Calculated properties

| crystal | space group | case | theory | remark | result |
|---|---|---|---|---|---|
| ordered Sn0.5Ge0.25Si0.25 | Cm, no. 8 | neutral missing Sn atom (VSn) (next to 3 Ge and 1 Sn), 24-atom cell | HSE | - | DOS within ~0.4 eV of EF 0.141 states/eV per atom |
| SrLaRh2N2 | P-4m2, no. 115 | neutral missing Sr atom (VSr), 24-atom cell | vdW-DF-cx | doubtful | DOS within ~0.4 eV of EF 0.422 states/eV per atom |
| Pt3Cu2Al3 | P4mm, no. 99 | - | DFT-LDA | - | DOS within ~0.4 eV of EF 0.369 states/eV per atom |
| Ti2VMo5 | I4/mmm, no. 139 | Nb incorporated on the vanadium sublattice (Nb_V), 1 in 4 | vdW-DF2 | - | DOS within ~0.4 eV of EF 1.013 states/eV per atom |
| CoPdNi | P3m1, no. 156 | - | DFT-LDA | - | DOS within ~0.4 eV of EF 1.304 states/eV per atom; spin polarization ratio near the Fermi energy -57.22 %; largest local spin magnetic moment μ_spin 1.769 Bohr magnetons |
| ordered Hf0.75Ti0.25Se2 | P-3m1, no. 164 | neutral Ti self-interstitial (Ti_i), 36-atom cell | rVV10 | - | DOS within ~0.4 eV of EF 0.393 states/eV per atom |
| Fe3Ge | Pm-3m, no. 221 | Ru incorporated on the Ge sublattice (RuGe), 1 in 8 | HSE | - | DOS within ~0.4 eV of EF 0.436 states/eV per atom; spin polarization ratio near the Fermi energy -38.18 %; largest local spin magnetic moment μ_spin 3.133 Bohr magnetons |
| Hf6InSb | Pm-3, no. 200 | - | HSE | - | DOS within ~0.4 eV of EF 0.837 states/eV per atom |
| Ti6MoCo5 | C2/m, no. 12 | - | r2SCAN+rVV10 | doubtful: the cells may be in different spin or electronic states, so their differences needn't come from the stated change | DOS within ~0.4 eV of EF 0.922 states/eV per atom |
| HfTa5C6 | C2/m, no. 12 | Mn incorporated on the Ta sublattice (MnTa) (site 3 of 3), 1 in 15 | r²SCAN | - | DOS within ~0.4 eV of EF 0.283 states/eV per atom; spin polarization ratio near the Fermi energy 8.08 % |
| L12 FePt3 | Pm-3m | Sc substituting for Pt, 8.33% Sc | HSE | not the ground state | DOS within ~0.4 eV of EF 0.415 states/eV per atom; spin polarization ratio near the Fermi energy -22.63 %; net μ_spin per cell 17.33 Bohr magnetons; largest local spin magnetic moment μ_spin 3.679 Bohr magnetons |
| La5CuBi3 | P63/mcm, no. 193 | Ca incorporated on the La sublattice (CaLa) (8-fold site), 1 in 20 | HSE | doubtful: the cells may differ in a second way, such as a distortion that only some of them made, so their differences needn't come from the stated change | DOS within ~0.4 eV of EF 0.798 states/eV per atom |
| ZrRuSi | Cc, no. 9 | - | GGA-PBEsol | - | DOS within ~0.4 eV of EF 0.413 states/eV per atom |
| Pd5Ag7Sn3Sb | Pm, no. 6 | - | r²SCAN | - | DOS within ~0.4 eV of EF 0.365 states/eV per atom |
| BaPtBi3 | P1 | Cs substituting for Ba, 1 in 6 | GGA-PBEsol | - | DOS within ~0.4 eV of EF 0.492 states/eV per atom |
| Ag2GeSbS4 | Pmn21, no. 31 | Se incorporated on the S sublattice (SeS) (site 2 of 3), 1 in 16 | GGA-PBEsol | doubtful: it relaxed to a cell whose proportions differ from the given one's by over 8% | DOS within ~0.4 eV of EF 0.202 states/eV per atom |
| Nb2Ni7 | C2/m, no. 12 | vanadium incorporated on the Nb sublattice, 12.5% V | HSE | doubtful: the cells may differ in a second way, such as a distortion that only some of them made, so their differences needn't come from the stated change | DOS within ~0.4 eV of EF 0.491 states/eV per atom |
| Ru2PtAg | Cm | neutral Ru-on-Pt antisite, 36-atom cell | HSE | - | DOS within ~0.4 eV of EF 0.661 states/eV per atom |
| Hf2Al | I4/mcm, no. 140 | Si incorporated on the Al sublattice (SiAl), 12.5% Si | HSE | - | DOS within ~0.4 eV of EF 0.680 states/eV per atom |
| Nb5Cu4Si4 | I4/m, no. 87 | - | r2SCAN+SOC | - | DOS within ~0.4 eV of EF 0.315 states/eV per atom |
| MgYAu2Zn2 | P-3m1 | - | HISS | - | DOS within ~0.4 eV of EF 0.360 states/eV per atom |
| ordered Ta5Ge2.5Si0.5 | F222, no. 22 | neutral missing Ta atom (VTa) (11-fold site), 32-atom cell | r²SCAN | - | DOS within ~0.4 eV of EF 0.327 states/eV per atom |
| Pb2FeTaO6 (lead ferrotantalate) | Amm2, no. 38 | neutral missing Pb atom (VPb), 30-atom cell | GGA-PBEsol | not the ground state; doubtful: the moment doesn't fit the electron count, so bands are partly filled on this k-mesh | DOS within ~0.4 eV of EF 0.214 states/eV per atom; spin polarization ratio near the Fermi energy -34.66 %; net μ_spin per cell 11.86 Bohr magnetons; largest local spin magnetic moment μ_spin 3.221 Bohr magnetons |
| A15 V3Au | - | - | vdW-DF-cx | - | DOS within ~0.4 eV of EF 1.427 states/eV per atom |